Sc4AsSb3 in Cmmm, orthorhombic
functional: MACE-MPA-0 (machine-learned potential)
energy of formation: -1.02 eV/atom

vanadium cadmium chloride (V2CdCl6) in C2/m, monoclinic
functional: r2SCAN+D3(BJ)
remark: not the ground state
mean electron mass: 0.60 m_e

GaIn3SbAs3 in Amm2, orthorhombic
functional: LDA
energy of formation: -0.18 eV/atom

ruthenium titanium molybdenum silicide (Ru2TiMoSi4) in Pm, monoclinic
functional: SG4
remark: doubtful: it includes the strain energy of another functional's geometry
energy of formation: -0.56 eV/atom

beryllium mercury zinc selenide (BeHg2Zn2Se5) in I-4m2, tetragonal, -1.2% uniaxial strain along [100]
functional: HSE06
volume: 24.0 Å³/atom

Sr-Ca-La-Ir compound SrCa2LaIr in P4/mmm, tetragonal
functional: GGA-PBEsol
resistivity times mean free path, ρλ (in the basal plane): 23.52 10⁻¹⁶ Ω m²
resistivity times mean free path, ρλ (along c): 21.72 10⁻¹⁶ Ω m²
Poisson's ratio (Hill average): 0.276
longitudinal speed of sound in a polycrystal: 3.673 km/s
transverse speed of sound in a polycrystal: 2.043 km/s
elastic Debye temperature: 206.0 K

GeSnSeTe in R-3m, rhombohedral
functional: PET-OMat-S (machine-learned potential)
bulk modulus: 45 GPa

Ti-Ag compound TiAg2 in P4/nmm, tetragonal
functional: HISS
remark: doubtful
density of states within about 0.2 eV of the Fermi level: 0.309 states/eV per atom